Simulation summary

Task: estimate the r2SCAN+rVV10 result for a free-standing ZrO₂ slab (parent phase: monoclinic P21/c, orientation: (011), cation layers: 8) (with 1 × (2 N in place of 3 O) per side per cell, in-plane cell area 38 Å²) (remark: not checked against measurements).
Answer: change in ionisation energy from the bare film (from the bulk band edge, mean of both faces) -0.97 eV